| formula | symmetry | case | method | remark | result |
|---|---|---|---|---|---|
| B1 PbTe | - | bismuth substitutional on tellurium (Bi_{Te}), 1 in every 16 substituted | LDA | doubtful | total spin moment per cell 0.012 μB; highest spin magnetic moment among all atomic sites 0.006 μB |
| GaAl6N7 | R3m | Hg substituting for Al (site 4 of 6), 16.7% Hg | LDA | - | total spin moment per cell 0.900 μB; highest spin magnetic moment among all atomic sites 0.736 μB |
| Ba2O9SrTi3 | P4mm | neutral titanium-site vacancy (V_{Ti}) (site 2 of 3), 30-atom simulation cell | PBE | doubtful: the moment doesn't fit the electron count, so bands are partly filled on this k-mesh | total spin moment per cell 0.648 μB; highest spin magnetic moment among all atomic sites 0.110 μB |
| FePI | Pmn21 | Ge substituting for P, 1 in 8 | LDA | doubtful: the moment doesn't fit the electron count, so bands are partly filled on this k-mesh | total spin moment per cell 0.852 μB; highest spin magnetic moment among all atomic sites 0.386 μB |
| In4Se3S | P3m1 | neutral In vacancy (site 1 of 4), 32-atom cell | PBE+D3(BJ) | doubtful: the moment doesn't fit the electron count, so bands are partly filled on this k-mesh | total spin moment per cell 0.505 μB; highest spin magnetic moment among all atomic sites 0.036 μB |
| α-N4Si3 | - | sulfur substitutional on nitrogen (S_{N}) (site 4 of 4), 1 in every 16 substituted | PBEsol | doubtful: the moment doesn't fit the electron count, so bands are partly filled on this k-mesh | total spin moment per cell 0.722 μB; highest spin magnetic moment among all atomic sites 0.051 μB |
| BiKS2 | R-3m | neutral bismuth-site vacancy (V_{Bi}), 28-atom simulation cell | r2SCAN | - | total spin moment per cell 3 μB; highest spin magnetic moment among all atomic sites 0.159 μB |
| Al3As2P | Cc | neutral aluminum-site vacancy (V_{Al}) (site 2 of 3), 36-atom simulation cell | PBE | doubtful: the moment doesn't fit the electron count, so bands are partly filled on this k-mesh | total spin moment per cell 1.308 μB; highest spin magnetic moment among all atomic sites 0.116 μB |
| SrTiO3 | P4/mmm | N substituting for O (site 2 of 2), under +1.5% of biaxial strain in the (001) plane, 1 in 18 | PBE+U | - | total spin moment per cell 1 μB; highest spin magnetic moment among all atomic sites 0.662 μB |
| spinel Al2CdO4 | Fd-3m | gallium substitutional on cadmium (Ga_{Cd}), 1 in every 8 substituted | PBEsol | doubtful | total spin moment per cell 0.002 μB; highest spin magnetic moment among all atomic sites 0.000 μB |
| MgZnSn2O6 | R3 | neutral Sn vacancy (site 1 of 2), 40-atom cell | PBE | - | total spin moment per cell 4 μB; highest spin magnetic moment among all atomic sites 0.476 μB |
| Ni | Fm-3m | Zn substituting for Ni, 1 in 27 | PBE | doubtful | total spin moment per cell 15.65 μB |